Simulation summary

| Compound | System | Method | Calculated direct band gap [eV] |
|---|---|---|---|
| monoclinic O4WZn | r²SCAN-relaxed geometry | DD-r2SCANH with spin-orbit coupling | 5.07 |